Simulation summary

| formula | system | theory | remark | result |
|---|---|---|---|---|
| the gas-phase protolysis Sn(NH2)Cl3 + NH3 → Sn(NH2)2Cl2 + HCl | - | transition-state theory with Eckart tunneling on ωB97M-V//ωB97X-D3(BJ) | this method missed its lab check on rates | log10 k_HPL at 100 °C (k in cm³/molecule/s) -20.3; log10 k_HPL at 200 °C (k in cm³/molecule/s) -18.9; log10 k_HPL at 300 °C (k in cm³/molecule/s) -18.0; log10 k_HPL at 400 °C (k in cm³/molecule/s) -17.3 |
| the gas-phase ligand exchange SiH2ClCH3 + SiH4 → SiH3Cl + SiH3CH3 | - | transition-state theory with Eckart tunneling on CCSD(T)//ωB97X-D3(BJ) | not checked against measurements | log10 k_HPL at 100 °C (k in cm³/molecule/s) -53.5; log10 k_HPL at 200 °C (k in cm³/molecule/s) -45.1; log10 k_HPL at 300 °C (k in cm³/molecule/s) -39.6; log10 k_HPL at 400 °C (k in cm³/molecule/s) -35.7 |
| the gas-phase protolysis TaCl4F + HF → TaCl3F2 + HCl | - | transition-state theory with Eckart tunneling on PW6B95-D3(BJ)//ωB97X-D3(BJ) | the same calculation in ωB97M-V missed its lab check on rates; overstated, as the saddle lies below the reactants | log10 k_HPL at 100 °C (k in cm³/molecule/s) -13.0; log10 k_HPL at 200 °C (k in cm³/molecule/s) -13.0; log10 k_HPL at 300 °C (k in cm³/molecule/s) -12.9; log10 k_HPL at 400 °C (k in cm³/molecule/s) -12.8 |
| gas-phase ligand exchange Ir(acac)(cod) + AlI3 → Ir(cod)I + Al(acac)I2 | acac: acetylacetonate, cod: 1,5-cyclooctadiene | transition-state theory with Eckart tunneling on PW6B95-D3(BJ)//ωB97X-D3(BJ) | not checked against measurements; overstated, as the saddle lies below the reactants; the pair may be trapped as a complex | log10 k_HPL at 100 °C (k in cm³/molecule/s) -9.8; log10 k_HPL at 200 °C (k in cm³/molecule/s) -9.8; log10 k_HPL at 300 °C (k in cm³/molecule/s) -10.3; log10 k_HPL at 400 °C (k in cm³/molecule/s) -11.2 |
| gas-phase N2H4 activation by Ir(CH2CHCH2)(CO)3 through oxidative addition to yield Ir(CH2CHCH2)(NH2)2(CO)3 | - | transition-state theory with Eckart tunneling on r2SCAN-D4//ωB97X-D3(BJ) | the same calculation in ωB97M-V missed its lab check on rates; may be far slower at low pressure | log10 k_HPL at 100 °C (k in cm³/molecule/s) -43.6; log10 k_HPL at 200 °C (k in cm³/molecule/s) -37.1; log10 k_HPL at 300 °C (k in cm³/molecule/s) -32.8; log10 k_HPL at 400 °C (k in cm³/molecule/s) -29.7 |
| gas-phase silylation Ir(hfac)(CO)2 + SiH4 → Ir(SiH3)(CO)2 + Hhfac | Hhfac: hexafluoroacetylacetone (enol), hfac: hexafluoroacetylacetonate | transition-state theory with Eckart tunneling on ωB97M-V//ωB97X-D3(BJ) | not checked against measurements | log10 k_HPL at 100 °C (k in cm³/molecule/s) -25.4; log10 k_HPL at 200 °C (k in cm³/molecule/s) -21.9; log10 k_HPL at 300 °C (k in cm³/molecule/s) -20.2; log10 k_HPL at 400 °C (k in cm³/molecule/s) -19.0 |
| gas-phase reaction Si(CH3)3(NHSi(CH3)3) + SiCl(OSiH3)3 → SiCl(CH3)3 + Si(CH3)3(NHSi(OSiH3)3) | second reactant: a molecular model of a chloride; surface modeled: silica | transition-state theory with Eckart tunneling on ωB97M-V//ωB97X-D3(BJ) | not checked against measurements; part of the path wasn't followed, so the barrier may be higher | log10 k_HPL at 100 °C (k in cm³/molecule/s) -29.6; log10 k_HPL at 200 °C (k in cm³/molecule/s) -27.3; log10 k_HPL at 300 °C (k in cm³/molecule/s) -25.7; log10 k_HPL at 400 °C (k in cm³/molecule/s) -24.6 |
| gas-phase reaction MoH2Cp2 + Si(CH3)(OSiH3)3 → MoH2(CH3)Cp + Si(OSiH3)3(cyclo[CHCHCHCHCH]) | second reactant: a molecular model of a methyl; surface modeled: a low-k organosilicate | transition-state theory with Eckart tunneling on ωB97M-V//ωB97X-D3(BJ) | not checked against measurements | log10 k_HPL at 100 °C (k in cm³/molecule/s) -63.2; log10 k_HPL at 200 °C (k in cm³/molecule/s) -53.3; log10 k_HPL at 300 °C (k in cm³/molecule/s) -46.9; log10 k_HPL at 400 °C (k in cm³/molecule/s) -42.3 |
| gas-phase conversion of Hf(CH3O)4 to Hf(CH3CH2O)(CH3O)3 via protonolysis by CH3CH2OH with release of CH3OH | - | transition-state theory with Eckart tunneling on ωB97M-V//ωB97X-D3(BJ) | this method missed its lab check on rates; overstated, as the saddle lies below the reactants | log10 k_HPL at 100 °C (k in cm³/molecule/s) -12.5; log10 k_HPL at 200 °C (k in cm³/molecule/s) -12.9; log10 k_HPL at 300 °C (k in cm³/molecule/s) -13.2; log10 k_HPL at 400 °C (k in cm³/molecule/s) -13.3 |
| gas-phase reaction Rh(acac) + H2S → RhH(acac)(SH) | acac: acetylacetonate | transition-state theory with Eckart tunneling on PBE0-D3(BJ)//ωB97X-D3(BJ) | the same calculation in ωB97M-V missed its lab check on rates; in ωB97M-V at 300 °C it's limited by collisions, so only an upper bound; a ground state's spin is unsure; needs a change of spin, so may be far slower; overstated, as the saddle lies below the reactants; may be far slower at low pressure | log₁₀ k∞ at 100 °C (singlet PES, k∞ in cm³ molec⁻¹ s⁻¹) -9.4; log₁₀ k∞ at 200 °C (singlet PES, k∞ in cm³ molec⁻¹ s⁻¹) -9.3; log₁₀ k∞ at 300 °C (singlet PES, k∞ in cm³ molec⁻¹ s⁻¹) -9.3; log₁₀ k∞ at 400 °C (singlet PES, k∞ in cm³ molec⁻¹ s⁻¹) -9.3 |
| the gas-phase ligand exchange Mo((CH3)3CN)2Cl2 + AlH3 → MoH((CH3)3CN)2Cl + AlH2Cl | - | transition-state theory with Eckart tunneling on PW6B95-D3(BJ)//ωB97X-D3(BJ) | not checked against measurements; in ωB97M-V at 300 °C it's limited by collisions, so only an upper bound; overstated, as the saddle lies below the reactants; the pair may be trapped as a complex | log10 k_HPL at 100 °C (k in cm³/molecule/s) -9.4; log10 k_HPL at 200 °C (k in cm³/molecule/s) -9.3; log10 k_HPL at 300 °C (k in cm³/molecule/s) -9.3; log10 k_HPL at 400 °C (k in cm³/molecule/s) -9.2 |
| Zr(N(CH3)2)4 + Si2H6 → Zr(N(CH3)2)3(SiH3) + SiH3N(CH3)2 (silylation, gas phase) | - | transition-state theory with Eckart tunneling on PBE0-D3(BJ)//ωB97X-D3(BJ) | not checked against measurements | log10 k_HPL at 100 °C (k in cm³/molecule/s) -23.0; log10 k_HPL at 200 °C (k in cm³/molecule/s) -21.6; log10 k_HPL at 300 °C (k in cm³/molecule/s) -20.6; log10 k_HPL at 400 °C (k in cm³/molecule/s) -19.8 |
| gas-phase conversion of MoOCl4 to MoOBrCl3 via protonolysis by HBr with release of HCl | - | transition-state theory with Eckart tunneling on r2SCAN-D4//ωB97X-D3(BJ) | the same calculation in ωB97M-V missed its lab check on rates | log10 k_HPL at 100 °C (k in cm³/molecule/s) -17.7; log10 k_HPL at 200 °C (k in cm³/molecule/s) -16.7; log10 k_HPL at 300 °C (k in cm³/molecule/s) -16.1; log10 k_HPL at 400 °C (k in cm³/molecule/s) -15.6 |
| metathesis reaction SiH3N(CH3)2 + BBr3 → SiH2BrN(CH3)2 + BHBr2 in the gas phase | - | transition-state theory with Eckart tunneling on PBE0-D3(BJ)//ωB97X-D3(BJ) | not checked against measurements | log10 k_HPL at 100 °C (k in cm³/molecule/s) -17.7; log10 k_HPL at 200 °C (k in cm³/molecule/s) -17.3; log10 k_HPL at 300 °C (k in cm³/molecule/s) -17.0; log10 k_HPL at 400 °C (k in cm³/molecule/s) -16.8 |
| gas-phase conversion of GeH4 to GeH3N(CH3)2 via protonolysis by HN(CH3)2 with release of H2 | - | transition-state theory with Eckart tunneling on PW6B95-D3(BJ)//ωB97X-D3(BJ) | the same calculation in ωB97M-V missed its lab check on rates | log10 k_HPL at 100 °C (k in cm³/molecule/s) -38.4; log10 k_HPL at 200 °C (k in cm³/molecule/s) -33.2; log10 k_HPL at 300 °C (k in cm³/molecule/s) -29.7; log10 k_HPL at 400 °C (k in cm³/molecule/s) -27.2 |
| gas-phase protolysis SiH(N(CH3)2)3 + HBr → SiHBr(N(CH3)2)2 + HN(CH3)2 | - | transition-state theory with Eckart tunneling on PBE0-D3(BJ)//ωB97X-D3(BJ) | the same calculation in ωB97M-V missed its lab check on rates; overstated, as the saddle lies below the reactants | log10 k_HPL at 100 °C (k in cm³/molecule/s) -11.1; log10 k_HPL at 200 °C (k in cm³/molecule/s) -11.7; log10 k_HPL at 300 °C (k in cm³/molecule/s) -12.1; log10 k_HPL at 400 °C (k in cm³/molecule/s) -12.3 |
| gas-phase conversion of SiH2I2 to SiH2IOOH via protonolysis by H2O2 with release of HI | - | transition-state theory with Eckart tunneling on ωB97M-V//ωB97X-D3(BJ) | this method missed its lab check on rates; part of the path wasn't followed, so the barrier may be higher | log10 k_HPL at 100 °C (k in cm³/molecule/s) -22.2; log10 k_HPL at 200 °C (k in cm³/molecule/s) -20.5; log10 k_HPL at 300 °C (k in cm³/molecule/s) -19.3; log10 k_HPL at 400 °C (k in cm³/molecule/s) -18.5 |
| gas-phase conversion of SiH2Cl2 to SiHBrCl2 via protonolysis by HBr with release of H2 | - | transition-state theory with Eckart tunneling on PW6B95-D3(BJ)//ωB97X-D3(BJ) | the same calculation in ωB97M-V missed its lab check on rates | log10 k_HPL at 100 °C (k in cm³/molecule/s) -33.0; log10 k_HPL at 200 °C (k in cm³/molecule/s) -28.7; log10 k_HPL at 300 °C (k in cm³/molecule/s) -25.9; log10 k_HPL at 400 °C (k in cm³/molecule/s) -23.8 |
| reaction of InF3 with SiH2Cl2 to form In(SiHCl2)F2 and HF in the gas phase | - | transition-state theory with Eckart tunneling on PBE0-D3(BJ)//ωB97X-D3(BJ) | not checked against measurements | log10 k_HPL at 100 °C (k in cm³/molecule/s) -24.2; log10 k_HPL at 200 °C (k in cm³/molecule/s) -22.0; log10 k_HPL at 300 °C (k in cm³/molecule/s) -20.6; log10 k_HPL at 400 °C (k in cm³/molecule/s) -19.5 |
| the gas-phase abstraction Mo(PhMe)2 + CH3 → Mo(cyclo[C(CH2)CHCHCHCHCH])(PhMe) + CH4 | - | transition-state theory with Eckart tunneling on ωB97M-V//ωB97X-D3(BJ) | not checked against measurements | log10 k_HPL at 100 °C (k in cm³/molecule/s) -19.4; log10 k_HPL at 200 °C (k in cm³/molecule/s) -18.3; log10 k_HPL at 300 °C (k in cm³/molecule/s) -17.4; log10 k_HPL at 400 °C (k in cm³/molecule/s) -16.7 |
| gas-phase conversion of W(NH2)2Cl4 to W(NH2)3Cl3 via protonolysis by NH3 with release of HCl | - | transition-state theory with Eckart tunneling on ωB97M-V//ωB97X-D3(BJ) | this method missed its lab check on rates | log10 k_HPL at 100 °C (k in cm³/molecule/s) -17.2; log10 k_HPL at 200 °C (k in cm³/molecule/s) -16.5; log10 k_HPL at 300 °C (k in cm³/molecule/s) -16.0; log10 k_HPL at 400 °C (k in cm³/molecule/s) -15.6 |
| metathesis reaction Si(CH3)(OCH3)3 + Al(CH3)3 → Si(CH3)2(OCH3)2 + Al(CH3O)(CH3)2 in the gas phase | - | transition-state theory with Eckart tunneling on r2SCAN-D4//ωB97X-D3(BJ) | not checked against measurements | log10 k_HPL at 100 °C (k in cm³/molecule/s) -21.1; log10 k_HPL at 200 °C (k in cm³/molecule/s) -20.1; log10 k_HPL at 300 °C (k in cm³/molecule/s) -19.5; log10 k_HPL at 400 °C (k in cm³/molecule/s) -19.0 |
| gas-phase reaction Cu(Me-amd) + CH3 → Cu(CH3NC(CH2)NCH3) + CH4 | Me-amd: N,N'-dimethylacetamidinate | transition-state theory with Eckart tunneling on PW6B95-D3(BJ)//ωB97X-D3(BJ) | not checked against measurements | log10 k_HPL at 100 °C (k in cm³/molecule/s) -17.1; log10 k_HPL at 200 °C (k in cm³/molecule/s) -16.4; log10 k_HPL at 300 °C (k in cm³/molecule/s) -15.9; log10 k_HPL at 400 °C (k in cm³/molecule/s) -15.4 |
| gas-phase ligand exchange Mo((CH3)3CN)2(N(CH3)2)2 + SiH(CH3)3 → MoH((CH3)3CN)2(N(CH3)2) + Si(CH3)3(N(CH3)2) | - | transition-state theory with Eckart tunneling on r2SCAN-D4//ωB97X-D3(BJ) | not checked against measurements | log10 k_HPL at 100 °C (k in cm³/molecule/s) -27.2; log10 k_HPL at 200 °C (k in cm³/molecule/s) -25.1; log10 k_HPL at 300 °C (k in cm³/molecule/s) -23.7; log10 k_HPL at 400 °C (k in cm³/molecule/s) -22.7 |